Simulation summary

| Crystal | Space group | Theory | E_f [eV/atom] |
|---|---|---|---|
| LaNiSb2 | P4/nmm | r2SCAN+rVV10 | -0.86 |